Simulation summary

compound  space group  case  functional  e²qQ/h for ⁶⁹Ga [MHz]  nuclear quadrupole coupling asymmetry η  spin density integrated over the atom's Voronoi cell [electrons]  PAW-sphere p spin population of the atom [electrons]
wurtzite GaN  P63mc  vacancy of Ga, charge -2, spin 1/2, about Cs symmetry, nucleus: Ga with 4 N at 1.95 to 1.96 Å, 3.49 Å from the atom with the most spin  HSE06  2.29  0.65  -0.001  -0.001